C [Fd-3m, no. 227], thallium replacing carbon at the intrinsic stacking fault on the (111) plane, charge -1; DFT (r2SCAN); Bader charge of Tl at the site nearest the fault plane: 0.96 e; d_min(Tl–X) at the site nearest the fault plane, X = any neighboring atom: 1.919 angstrom; QTAIM charge of Tl at a site remote from the fault: 0.94 e; nearest-neighbor distance of Tl far from the fault: 1.927 angstrom
SiC [F-43m, no. 216], Tl solute atom at an Si lattice site, coherent TB on (111),, a rotation twin, charge -1; DFT (r2SCAN); Bader charge of Tl at the site nearest the fault plane: 0.79 e; d_min(Tl–X) at the site nearest the fault plane, X = any neighboring atom: 2.166 angstrom; QTAIM charge of Tl at a site remote from the fault: 0.79 e; nearest-neighbor distance of Tl far from the fault: 2.164 angstrom